## CdTe, hole transport
PBEsol on HSE06 bands + SOC results
drift mobility at 300 K: 110 cm² V⁻¹ s⁻¹
weighted mobility μ_w at 300 K: 77 cm² V⁻¹ s⁻¹
diffusivity D (T = 300 K): 2.8 cm²/s
transport relaxation time τ at 300 K: 33 fs
acoustic-mode share of the electrical resistance to the nearest 5 per cent: 10
conductivity effective mass at 300 K: 0.53 m0

## monoclinic TlV5S8 [Cm]
DFT-r2SCAN results
remark: without LO-TO splitting
highest-frequency Γ mode without LO–TO splitting: 401 cm^-1

## trigonal DyCrTeO6 [P-31c]
r²SCAN+U results
root-mean-square displacement of Dy along one axis at 0 K: 0.031 Å
root-mean-square displacement of Cr along one axis at 0 K: 0.036 Å
root-mean-square displacement of Te along one axis at 0 K: 0.028 Å
root-mean-square displacement of O along one axis at 0 K: 0.053 Å

## Ba2MgSbAs [Cmc21]
r²SCAN+rVV10 and r²SCAN results
frequency of the strongest IR mode: 127 cm^-1
absolute infrared intensity of the most intense band: 223 km/mol
total IR intensity: 1315 km/mol
maximum polar-mode LO frequency ω_LO: 269 cm^-1

## monoclinic Sr6NiRu2O12 [C2/m], for T = 300 K
r²SCAN+U results
lattice thermal conductivity along the a axis within a single 100 nm grain: 2.4 W m-1 K-1
κ_L along b in a single 100 nm grain: 2.9 W m-1 K-1
phonon thermal conductivity in the c direction inside one 100 nm grain: 2.4 W m-1 K-1

## scheelite LuVO4, hole transport
r²SCAN + SOC results
(S²σ/τ)_max at T = 300 K: 18 ×10¹⁰ W/(m K² s)
(S²σ/τ)_max at T = 600 K: 32 ×10¹⁰ W/(m K² s)
(S²σ/τ)_max at T = 900 K: 35 ×10¹⁰ W/(m K² s)

## NaScGe2O6 [C2/c], holes
r²SCAN + SOC results
Seebeck coefficient at 900 K and a carrier concentration of 1e+18 cm⁻³: 853 μV/K
Seebeck coefficient at 900 K and a carrier concentration of 1e+19 cm⁻³: 655 μV/K
Seebeck coefficient at 900 K and a carrier concentration of 1e+20 cm⁻³: 457 μV/K
Seebeck coefficient at 900 K and a carrier concentration of 1e+21 cm⁻³: 261 μV/K

## monoclinic SrBiO2(NO3) [Cm]
DFT-r2SCAN results
maximum polar-mode LO frequency ω_LO: 1490 cm^-1

## Cu2CdGeTe2S2 [Fmm2]
r²SCAN + SOC results
remark: The undoped crystal's own electrons and holes change the coefficient by 10 μV/K or more up to 10¹⁸ per cm³ at 300 K, up to 10¹⁹ at 600 K and up to 10²⁰ at 900 K, and the second set's often at heavier doping and lower temperature too. Those values, of which some even have their sign reversed, hang on the gap, and on giving electrons and holes the same relaxation time. r2SCAN usually makes a gap too narrow. HSE06 gives these bands a gap of 0.72 eV
conductivity-to-relaxation-time ratio (undoped, a direction, 300 K): 0.033 ×10¹⁸ per Ω m s
conductivity-to-relaxation-time ratio (undoped, a direction, 600 K): 0.80 ×10¹⁸ per Ω m s
conductivity-to-relaxation-time ratio (undoped, a direction, 900 K): 3.2 ×10¹⁸ per Ω m s
intrinsic b-axis conductivity per unit relaxation time (σ_b/τ) at T = 300 K: 0.019 ×10¹⁸ per Ω m s
intrinsic b-axis conductivity per unit relaxation time (σ_b/τ) at T = 600 K: 0.46 ×10¹⁸ per Ω m s
intrinsic b-axis conductivity per unit relaxation time (σ_b/τ) at T = 900 K: 1.7 ×10¹⁸ per Ω m s

## hexagonal diamond Si [P63/mmc], holes
PBEsol on HSE06 bands + SOC results
drift mobility at 300 K: 1300 cm² V⁻¹ s⁻¹
weighted mobility μ_w at 300 K: 390 cm² V⁻¹ s⁻¹
diffusivity D (T = 300 K): 34 cm²/s
transport relaxation time τ at 300 K: 330 fs
acoustic-mode share of the electrical resistance to the nearest 5 per cent: 35
conductivity effective mass at 300 K: 0.44 m0

## rhombohedral Fe3AlC [R-3m]
DFT-r2SCAN results
average on-site IFC (Fe): 194 N/m
average on-site IFC (Al): 98 N/m
average on-site IFC (C): 328 N/m

## orthorhombic Y3AlO6 [Cmc2_1]
DFT-r2SCAN results
average on-site IFC (Y): 244 N/m
average on-site IFC (Al): 442 N/m
average on-site IFC (O): 202 N/m

## rhombohedral KIrF6 [R-3]
DFT-r2SCAN results
remark: has imaginary modes
phonon ω_min (imaginary modes negative): -25 cm^-1
phonon cutoff frequency: 683 cm^-1
maximum longitudinal phonon frequency at the Gamma point: 681 cm^-1

## rhombohedral Ba2BiTaO6
DFT-r2SCAN results
E_hull: 10 meV atom⁻¹
cohesive energy: 5.91 eV atom⁻¹
theoretical density: 8.01 g/cm^3
E_form (SOC): -2.717 eV atom⁻¹

## cubic KMgBO3 [P2_13], n-type conduction
r²SCAN + SOC results
Seebeck coefficient at 900 K and a carrier concentration of 1e+18 cm⁻³: -557 μV/K
Seebeck coefficient at 900 K and a carrier concentration of 1e+19 cm⁻³: -360 μV/K
Seebeck coefficient at 900 K and a carrier concentration of 1e+20 cm⁻³: -175 μV/K

## rhombohedral Ga3O3(AsO4) [R3m], for T = 300 K
DFT-r2SCAN results
50% thermal conductivity accumulation frequency: 68 cm^-1
90% thermal conductivity accumulation frequency: 180 cm^-1

## tetragonal ZnGaAlS4 [I-4]
DFT-r2SCAN results
refractive index for light polarized perpendicular to the c axis: 2.249
refractive index for light polarized along the c axis: 2.273

## α-Dy2S3, for T = 600 K
DFT-r2SCAN results
lattice thermal conductivity along the a axis within a single 100 nm grain: 1.3 W m-1 K-1
κ_L along b in a single 100 nm grain: 1.8 W m-1 K-1
phonon thermal conductivity in the c direction inside one 100 nm grain: 1.2 W m-1 K-1

## monoclinic CrSiO2 [P2/c]
r²SCAN+U results
remark: has imaginary modes; without LO-TO splitting
highest-frequency Γ mode without LO–TO splitting: 573 cm^-1

## orthorhombic NaGe3P3 [Pmc2_1]
DFT-r2SCAN results
frequency of the strongest IR mode: 365 cm^-1
absolute infrared intensity of the most intense band: 179 km/mol
total IR intensity: 1228 km/mol
maximum polar-mode LO frequency ω_LO: 400 cm^-1

## MgV2O4 [I41/a], Mg 2p3/2 core level
r²SCAN+U results
core-level binding energy referenced to the VBM: 50.71 eV

## monoclinic Hg2Ge2As3P [C2]
r²SCAN + SOC results
remark: The undoped crystal's own electrons and holes change the coefficient by 10 μV/K or more up to 10¹⁹ per cm³ at 300 K, up to 10¹⁹ at 600 K and up to 10²⁰ at 900 K, and the second set's often at heavier doping and lower temperature too. Those values, of which some even have their sign reversed, hang on the gap, and on giving electrons and holes the same relaxation time. r2SCAN usually makes a gap too narrow. HSE06 gives these bands a gap of 0.04 eV
electrical conductivity per relaxation time σ/τ of the undoped material at 300 K: 0.53 ×10¹⁸ per Ω m s
electrical conductivity per relaxation time σ/τ of the undoped material at 600 K: 1.7 ×10¹⁸ per Ω m s
electrical conductivity per relaxation time σ/τ of the undoped material at 900 K: 3.2 ×10¹⁸ per Ω m s

## hexagonal Zr2SbP [P6_3/mmc]
DFT-r2SCAN results
bandgap calculated with spin–orbit coupling (SOC): 0.00 eV

## hexagonal Na3Ca3InP4 [P6_3mc]
DFT-r2SCAN results
remark: signs depend on the cell's orientation
piezoelectric coefficient d15: 7.3 pC/N
piezoelectric coefficient d31: 4.1 pC/N
piezoelectric coefficient d33: -6.3 pC/N

## hexagonal MnRhAs [P-62m]
DFT-r2SCAN results
Rh–As nearest-neighbor distance: 2.46 Å
Mn–As nearest-neighbor distance: 2.66 Å

## orthorhombic Ba2CdSe3 [Pnma]
r²SCAN+rVV10 and r²SCAN results
electron Fröhlich coupling constant: 1.28
polaronic binding energy of a conduction electron: 28 meV
effective mass of the electron polaron: 0.33 m0
hole Fröhlich coupling constant: 2.35
hole-polaron binding energy E_b: 52 meV
h⁺ polaron eff. mass: 1.5 m0

## cubic Li4Ga3Si3O12Cl [P-43n]
DFT-r2SCAN results
remark: signs depend on the cell's orientation
piezo constant e14: 0.18 C m⁻²

## tetragonal CaCrF4 [I4/mcm]
r²SCAN+U results
root-mean-square displacement of Ca along one axis at 298 K: 0.082 Å
root-mean-square displacement of Cr along one axis at 298 K: 0.088 Å
root-mean-square displacement of F along one axis at 298 K: 0.107 Å

## tetragonal CdZnSn2Sb4 [I-4], n-type conduction
r²SCAN + SOC results
remark: The undoped crystal's own electrons and holes change the coefficient by 10 μV/K or more up to 10¹⁸ per cm³ at 300 K, up to 10¹⁹ at 600 K and up to 10¹⁹ at 900 K, and the second set's often at heavier doping and lower temperature too. Those values hang on the gap, and on giving electrons and holes the same relaxation time. r2SCAN usually makes a gap too narrow
Seebeck coefficient at 300 K and a carrier concentration of 1e+18 cm⁻³: -136 μV/K
Seebeck coefficient at 300 K and a carrier concentration of 1e+19 cm⁻³: -124 μV/K
Seebeck coefficient at 300 K and a carrier concentration of 1e+20 cm⁻³: -63 μV/K

## triclinic Sr4Zr4O11 [P1]
DFT-r2SCAN results
spontaneous polarisation: 4.9 μC/cm²
upper bound on the polarization switching barrier: 37.0 meV atom⁻¹
polar double-well depth (upper bound): 37.0 meV atom⁻¹
upper bound on the theoretical polarization switching field: 124 MV/cm
nonpolar reference energy per atom above the polar state: 37.0 meV atom⁻¹

## delafossite CuNbN2, hole transport
HSE06 + SOC results
peak relaxation-time-normalized power factor at 300 K with S at least 100 μV K⁻¹ in absolute value: 4.1 ×10¹⁰ W/(m K² s)

## monoclinic TaNbO5 [Cc], for T = 300 K
DFT-r2SCAN results
50% thermal conductivity accumulation frequency: 60 cm^-1
90% thermal conductivity accumulation frequency: 218 cm^-1